Calculations on the band of the Si-O stretch of O bonded to Hf and Si (one mode per cell) at the reacting site after the step HfCl4 → HfCl3* + Cl* on clean α-quartz SiO<sub>2</sub>(0001), its surface capped by siloxane (Si-O-Si) bridges (simulation cell of 1.4 nm²) with rev-vdW-DF2 (remark: not checked against measurements; the product may have lower forms) yield a per-cell infrared absorption intensity for light polarized normal to the surface of 200 km/mol.